DFT (PBEsol) gives Cd8S3Se4Te (R3m, rhombohedral) a ρ of 5.410 g/cm^3, a mean nearest-neighbor separation of 2.582 Å, a unit cell dimension a of 8.547 Å, a c lattice constant of 20.94 Å, a mean interatomic distance between sulfur and its 4 nearest neighbouring atoms of 2.556 Å and a mean interatomic distance between tellurium and its 4 nearest neighbouring atoms of 2.748 Å.
DFT-LDA gives Al4BiNi8Sb3 (Cm, monoclinic) a ρ of 8.421 g/cm^3, a mean nearest-neighbor separation of 2.443 Å, a unit cell dimension a of 10.37 Å, a length of lattice vector b of 7.693 Å, a c lattice constant of 7.690 Å and an interaxial angle β in the conventional cell of 132.2 deg.
DFT (PBE) predicts that CNZr2 (P4/mmm, tetragonal) has a ρ of 6.882 g/cm^3, a mean nearest-neighbor separation of 2.323 Å, a mean interatomic distance between nitrogen and its 6 nearest neighbouring atoms of 2.325 Å and a mean interatomic distance between carbon and its 6 nearest neighbouring atoms of 2.325 Å.
DFT (PBE) predicts that Ba2CoNiO5 (P4/mmm) has a ρ of 6.381 g/cm^3, a mean nearest-neighbor separation of 2.092 Å, a unit cell dimension a of 5.632 Å, a c lattice constant of 3.875 Å and a mean interatomic distance between barium and its 10 nearest neighbouring atoms of 2.788 Å.
DFT (PBEsol) predicts that FePb3PdSn (C2, monoclinic) has a ρ of 11.56 g/cm^3, a mean nearest-neighbor separation of 2.870 Å, a unit cell dimension a of 5.702 Å, a length of lattice vector b of 9.650 Å, a c lattice constant of 5.501 Å and an interaxial angle β in the conventional cell of 121.0 deg.
DFT (r2SCAN) predicts that Al4AsN3 (Pm-3m, cubic) has a ρ of 4.285 g/cm^3, a mean nearest-neighbor separation of 2.217 Å, a unit cell dimension a of 4.433 Å, a mean interatomic distance between nitrogen and its 6 nearest neighbouring atoms of 2.217 Å and a mean interatomic distance between arsenic and its 6 nearest neighbouring atoms of 2.217 Å.
DFT (PBEsol) predicts that C2Li4OS5 (P1, triclinic) has a ρ of 1.758 g/cm^3, a mean nearest-neighbor separation of 1.787 Å, a unit cell dimension a of 5.544 Å, a length of lattice vector b of 5.856 Å, a c lattice constant of 7.780 Å and a mean nearest-neighbour distance of O of 1.262 Å.
DFT (PBE) predicts that CGe3Si4 (P3m1, trigonal) has a ρ of 3.761 g/cm^3, a mean nearest-neighbor separation of 2.226 Å, a unit cell dimension a of 3.742 Å, a c lattice constant of 12.46 Å, a mean interatomic distance between carbon and its 4 nearest neighbouring atoms of 2.151 Å and a mean interatomic distance between germanium and its 4 nearest neighbouring atoms of 2.364 Å.
DFT (r2SCAN) gives β-quartz GeO2 (P6222) a ρ of 3.527 g/cm^3, a mean nearest-neighbor separation of 1.731 Å, a unit cell dimension a of 5.374 Å, a c lattice constant of 5.910 Å and a mean interatomic distance between germanium and its 4 nearest neighbouring atoms of 1.731 Å. In the lab, GeO2 (tetragonal, P42/mnm) shows a density of 6.239 g/cm³ (298 K).
PBE+D3(BJ) gives AsBiF10 (P4/m, tetragonal) a ρ of 4.373 g/cm^3, a mean nearest-neighbor separation of 1.897 Å, a unit cell dimension a of 6.580 Å, a c lattice constant of 4.156 Å, a mean interatomic distance between bismuth and its 6 nearest neighbouring atoms of 2.023 Å and a mean interatomic distance between arsenic and its 6 nearest neighbouring atoms of 1.843 Å.
DFT (PBEsol) gives LaO3Sc (R-3c, rhombohedral) a ρ of 5.889 g/cm^3, a mean nearest-neighbor separation of 2.134 Å, a unit cell dimension a of 5.740 Å, a c lattice constant of 13.75 Å and a mean interatomic distance between scandium and its 6 nearest neighbouring atoms of 2.083 Å. Experimentally, LaO3Sc (perovskite, Pnma) has a density of 5.786 g/cm³ (from unit-cell volume).
DFT (PBE) gives Ba3O9TiZr2 (P-3m1, trigonal) a ρ of 6.061 g/cm^3, a mean nearest-neighbor separation of 2.222 Å, a unit cell dimension a of 5.876 Å, a c lattice constant of 7.204 Å and a mean interatomic distance between barium and its 3 nearest neighbouring atoms of 2.922 Å.